[r2SCAN + T-matrix and Boltzmann transport] AlN, point defect Fe_i, charge +2, no free-carrier scattering, averaged over directions (remark: this method missed its lab check on dopants that give free carriers; the defect's scattering is probably a little low): lattice thermal conductivity (LTC) with 1 × 10^17 defects/cm^3 at T = 300 K = 344 W/m-K, κ_L at 300 K with 1 × 10¹⁸ defects/cm³ = 340 W/m-K, lattice thermal conductivity κ_l (300 K, 1e19 defects/cm³) = 303 W/m-K, κ_latt(300 K) at a defect concentration of 1×10²⁰ cm⁻³ = 171 W/m-K, lattice thermal conductivity at 300 K for a defect concentration of 1 × 10²¹ cm⁻³ = 56.4 W/m-K
[r2SCAN + T-matrix and Boltzmann transport] 3C-SiC in F-43m, point defect Mg_Si, charge -2, no free-carrier scattering, 1e20 defects/cm³ (remark: this method missed its lab check on dopants that give free carriers; may not be converged in the phonon mesh): LTC at 300 K with the defect modelled solely by its mass difference ΔM = 496 W/m-K
[HSE06 (partly with r2SCAN force constants) + T-matrix and Boltzmann transport] β-Si3N4, point defect P_N, 6h N site, charge +1, 1 unpaired electron, no free-carrier scattering, 1e20 defects/cm³, averaged over directions (remark: the same calculation in r2SCAN missed its lab check on dopants that give free carriers; the defect's scattering is probably a little low; leaves out scattering by the defect's spin or reorientation; this method makes the pure crystal's conductivity far too high): 300 K lattice thermal conductivity with phonon MFPs boundary-limited to 20 nm = 18.0 W/m-K, 300 K lattice thermal conductivity with phonon MFPs boundary-limited to 100 nm = 33.3 W/m-K, 300 K lattice thermal conductivity with phonon MFPs boundary-limited to 1000 nm = 50.7 W/m-K
[r2SCAN + T-matrix and Boltzmann transport] MgO, point defect Fe_Mg, charge +1, 5 unpaired electrons, no free-carrier scattering, 1e20 defects/cm³ (remark: this method missed its lab check on dopants that give free carriers; leaves out scattering by the defect's spin or reorientation): LTC at 300 K with the defect modelled solely by its mass difference ΔM = 46.9 W/m-K
[HSE06 (partly with r2SCAN force constants) + T-matrix and Boltzmann transport] GaInZnO4 in R3m, point defect Mg_In, ordered model, charge -1, no free-carrier scattering, 1e20 defects/cm³ (remark: the same calculation in r2SCAN missed its lab check on dopants that give free carriers; the defect's scattering is probably a little low; the real, disordered material conducts heat much less well): phonon thermal conductivity normal to the c-axis at 300 K = 25.7 W/m-K, lattice thermal conductivity along the c axis at 300 K = 18.6 W/m-K
[PBEsol (partly with r2SCAN force constants) + T-matrix and Boltzmann transport] GaAs, point defect F_As, charge +2, F relaxed off the site, no free-carrier scattering, 1e20 defects/cm³ (remark: the same calculation in r2SCAN missed its lab check on dopants that give free carriers): LTC at 300 K with the defect modelled solely by its mass difference ΔM = 31.9 W/m-K
[HSE06 (partly with r2SCAN force constants) + T-matrix and Boltzmann transport] cubic In2O3, point defect Cr_In, C2-symmetric In site, charge +1, 2 unpaired electrons, no free-carrier scattering (remark: the same calculation in r2SCAN missed its lab check on dopants that give free carriers; the defect's scattering is probably a little low; leaves out scattering by the defect's spin or reorientation): lattice thermal conductivity (LTC) with 1 × 10^17 defects/cm^3 at T = 300 K = 12.8 W/m-K, κ_L at 300 K with 1 × 10¹⁸ defects/cm³ = 12.7 W/m-K, lattice thermal conductivity κ_l (300 K, 1e19 defects/cm³) = 12.7 W/m-K, κ_latt(300 K) at a defect concentration of 1×10²⁰ cm⁻³ = 12.0 W/m-K, lattice thermal conductivity at 300 K for a defect concentration of 1 × 10²¹ cm⁻³ = 8.99 W/m-K
[PBEsol (partly with r2SCAN force constants) + T-matrix and Boltzmann transport] BN in F-43m, point defect F_N, charge +2, no free-carrier scattering (remark: the same calculation in r2SCAN missed its lab check on dopants that give free carriers; the defect's scattering is probably a little low): lattice thermal conductivity (LTC) with 1 × 10^17 defects/cm^3 at T = 300 K = 867 W/m-K, κ_L at 300 K with 1 × 10¹⁸ defects/cm³ = 852 W/m-K, lattice thermal conductivity κ_l (300 K, 1e19 defects/cm³) = 756 W/m-K, κ_latt(300 K) at a defect concentration of 1×10²⁰ cm⁻³ = 443 W/m-K, lattice thermal conductivity at 300 K for a defect concentration of 1 × 10²¹ cm⁻³ = 158 W/m-K
[PBEsol (partly with r2SCAN force constants) + T-matrix and Boltzmann transport] zinc blende GeSi, point defect W_Ge, ordered model, neutral, 2 unpaired electrons, 1e20 defects/cm³ (remark: the same calculation in r2SCAN missed its lab check; leaves out scattering by the defect's spin or reorientation; from a small supercell, whose images affect the defect strongly; the real, disordered material conducts heat much less well): 300 K lattice thermal conductivity with phonon MFPs boundary-limited to 20 nm = 6.73 W/m-K, 300 K lattice thermal conductivity with phonon MFPs boundary-limited to 100 nm = 12.6 W/m-K, 300 K lattice thermal conductivity with phonon MFPs boundary-limited to 1000 nm = 20.6 W/m-K
[r2SCAN + T-matrix and Boltzmann transport] GaSb, point defect Ge_Sb, charge -1, no free-carrier scattering, 1e20 defects/cm³ (remark: this method missed its lab check on dopants that give free carriers; the defect's scattering is probably a little low): lattice thermal conductivity at 300 K with defect scattering from force-constant changes only = 33.9 W/m-K
[HSE06 (partly with r2SCAN force constants) + T-matrix and Boltzmann transport] α-Ga2O3, point defect B_Ga, neutral, B relaxed off the site, 1e20 defects/cm³ (remark: the same calculation in r2SCAN missed its lab check; the change in the bonds probably reaches beyond the atoms calculated): phonon thermal conductivity normal to the c-axis at 300 K = 12.0 W/m-K, lattice thermal conductivity along the c axis at 300 K = 13.1 W/m-K
[HSE06 (partly with r2SCAN force constants) + T-matrix and Boltzmann transport] monoclinic HfO2, point defect C_O, threefold O site, charge -2, no free-carrier scattering, 1e20 defects/cm³, averaged over directions (remark: the same calculation in r2SCAN missed its lab check on dopants that give free carriers; the defect's scattering is probably a little low; the host's anharmonic force constants fit less well than usual): 300 K lattice thermal conductivity with phonon MFPs boundary-limited to 20 nm = 4.77 W/m-K, 300 K lattice thermal conductivity with phonon MFPs boundary-limited to 100 nm = 7.08 W/m-K, 300 K lattice thermal conductivity with phonon MFPs boundary-limited to 1000 nm = 9.70 W/m-K
[PBEsol (partly with r2SCAN force constants) + T-matrix and Boltzmann transport] α-Al2O3, point defect As_Al, charge +2, no free-carrier scattering, 1e20 defects/cm³ (remark: the same calculation in r2SCAN missed its lab check on dopants that give free carriers; the defect's scattering is probably a little low): phonon thermal conductivity normal to the c-axis at 300 K = 30.3 W/m-K, lattice thermal conductivity along the c axis at 300 K = 30.6 W/m-K
[PBEsol (partly with r2SCAN force constants) + T-matrix and Boltzmann transport] zinc-blende InAs in F-43m, P on In's site, charge +2, no free-carrier scattering, 1e20 defects/cm³ (remark: the same calculation in r2SCAN missed its lab check on dopants that give free carriers; the defect's scattering is probably a little low; the host's gap nearly or wholly closes in this functional): lattice thermal conductivity at 300 K with defect scattering from force-constant changes only = 14.8 W/m-K
[PBEsol (partly with r2SCAN force constants) + T-matrix and Boltzmann transport] cubic diamond (C), point defect Zn_i, neutral, 1e20 defects/cm³ (remark: the same calculation in r2SCAN missed its lab check; from a small supercell, whose images affect the defect strongly): κ_lat at 300 K with defect-induced IFC changes alone (defect mass set to zero) = 640 W/m-K